Computed values

WMoCo6 (P-6m2, no. 187) (under 2.5 GPa) was studied in GGA-PBEsol, where its ΔV/V0 equals -0.820 %.